Computed values

Task: estimate the SCAN result for GaAl2As2Sb (space group P3m1) (remark: doubtful: the gap is so narrow that the bands may be crossed or inverted).
Answer: calculated smallest direct gap 0.131 eV